PBEsol ΔSCF on r²SCAN+rVV10 geometries predicts that a surface Hf atom (bonded to 6 O, and to N of the adsorbate; 1.5 Å below the adsorbate-free surface's top heavy atom) beside intact adsorbed SiMe2(NMe2)2 on hydroxylated m-HfO2(-111) with terminal and bridging OH coverages of 2.3 and 2.3 nm⁻² (coverage 0.76 per nm²) (remark: its lab check passed, but had no case like this; less sure for a transition metal in a compound) has a core-level Hf 4f7/2 binding-energy shift (relative to the substrate's own line) of 0.21 eV.